First-principles data

Task: estimate the DFT-HSE06 result for the (001) face of PtBiSe [P2_13, #198] (6.4 Å slab).
Answer: calculated bandgap 0.66 eV
Experiment gives bulk PtBiSe (pyrite type) a band gap of 0 eV (a metal, no gap).

Task: estimate the DFT-PBEsol result for the (11-20) face of SrZrPI [R3m, #160] (8.1 Å slab) (remark: doubtful: the gap is so narrow that the bands may be crossed or inverted).
Answer: calculated bandgap 0.14 eV